First-principles data

1. Ga vacancy with added H near the interface of amorphous SiO2 on β-Ga2O3(-201), 2.5 Å on the β-Ga2O3 side of interface 1: r2SCAN (remark: one site in one model; this method missed its lab check) length of the O-H bond, charge 0 0.974 angstrom, harmonic O-H stretch wavenumber, charge state 0 3600 1/cm, anharmonic O–H stretching frequency, charge state 0 3413 1/cm, harmonic ω(O-D) at charge state 0 2621 1/cm, anharmonic O-D stretch wavenumber at charge state 0 2521 1/cm